Computed values

| Formula | Symmetry | Case | Theory | Remark | Result |
|---|---|---|---|---|---|
| OH-terminated α-Al2O3(0001) with 15.3 bridging OH nm⁻² | - | band of the bend of OH bonded to two Al (mixed with the rock of CH3 bonded to Si; the lower in wavenumber of 2 such; 6 modes per cell) at the reacting site before the step O-SiMe3* + TiCl4 → O-TiCl3* + SiMe3Cl (earlier: SiMe3(NMe2) binds at O-H and loses NMe2 as HNMe2), 1.4 nm² cell | PBEsol | not checked against measurements; rough, from few k-points | infrared intensity (per cell, summed over both in-plane directions) 1400 km/mol |
| cubic ordered AlSb0.125As0.875 | #216 | Cl(As), an ordered alloy, on the 24g site with 4 Al neighbours at a mean 2.47 Å | r2SCAN with HSE06 band edges | - | highest stable charge 2 e; lowest stable charge 0.00 e |